Calculated properties

Calculations on Ga2AlSbAs2(11-20) (space group P3m1) (8.2 Å film) with PBEsol yield an ionization potential of 4.91 eV.

With PBE+D3(BJ), we obtain for InGaSe2 (space group R3m) a C13 of 12.62 GPa, a C33 of 36.66 GPa, a C44 of 11.51 GPa and a ν_VRH of 0.249.

Calculations on a two-dimensional structure of CdI2-type CoO2 (3 layers) with PBE+D3(BJ) yield a vacuum work function of 7.64 eV.

Calculations on a neutral Si vacancy defect (8-fold site) in TiTaSiGe (space group Pmm2) (32-atom cell) with PBE yield a density of electronic states g(E) within roughly 0.4 eV on either side of the Fermi level of 0.578 states/eV per atom.

With r²SCAN, we obtain for In3As2Sb(100) (space group I-4m2) (4.4 Å film) a calculated lowest direct bandgap of 1.343 eV.

With PBEsol, we obtain for the (100) surface of ZrTiO4 (space group Pmma) (3.9 Å film) a surface formation energy of 0.70 J/m2.

With PBEsol, we obtain for Co2ZrSi2(100) (space group I4/mmm) (3.7 Å film) a density of electronic states g(E) within roughly 0.2 eV on either side of the Fermi level of 0.923 states/eV per atom.

Calculations on Li2Nb2N3F3 (space group C2) with LDA (remark: doubtful: it includes the strain energy of another functional's geometry) yield a formation energy of -1.99 eV per atom.

With PBEsol, we obtain for the (10-10) surface of TaN (space group P63/mmc) (10.0 Å film) a density of electronic states g(E) within roughly 0.2 eV on either side of the Fermi level of 0.361 states/eV per atom.

Calculations on a neutral Sc vacancy in ScInN2 (space group R-3m) (28-atom cell) with PBE+rVV10L (remark: doubtful: the moment doesn't fit the electron count, so bands are partly filled on this k-mesh) yield a net spin magnetic moment per cell of 0.838 μ_B and a maximum local spin moment of 0.056 μ_B.

With LDA, we obtain for a two-dimensional structure of HfSeTe (remark: doubtful) a vacuum work function of 5.06 eV.

With HSE06@PBE, we obtain for SrSiN2(010) (space group P21/c) (7.3 Å film) an ionization potential of 4.36 eV.